formula & theory & remark & barrier height from the separately adsorbed reactants [eV] \\
\hline
AlH(CH3)2* + TaBr5* → AlH(CH3)2Br* + TaBr4* on Al3Ta(110) (Al termination) & r2SCAN+rVV10//rev-vdW-DF2 & the same calculation in rev-vdW-DF2 missed its lab check; further bonds break past the saddle & 0.29 \\